Computed values

According to HSE06 on r2SCAN geometries, a Ga atom (bonded to 4 O; 3.47 Å from the defect) at interstitial H (charge +1; as a hydroxyl; nearest metals Zn at 2.4 Å, Ga at 2.5 Å, Ga at 2.6 Å, In at 2.8 Å and In at 3.0 Å) in a-InGaZnO4 at a low density of 4.75 g/cm³ (remark: such values missed their lab check; a learned potential made the glass; includes a lasting rearrangement of the glass) has a quadrupole coupling C_Q of ⁷¹Ga of 14.8 MHz.